Calculated properties

Compound & Space group & Method & Result \\
\hline
KTl2VSe4 & I-42m & r2SCAN+rVV10 & C11 56.4 GPa; C12 12.3 GPa; C13 11.7 GPa; C33 40.5 GPa; C44 3.6 GPa; C66 3.0 GPa \\
BaSrSiS4 & P2_1/m & r2SCAN+rVV10 & C11 63.0 GPa; C12 17.9 GPa; C13 32.7 GPa; C22 73.6 GPa; C23 20.9 GPa; C33 82.7 GPa \\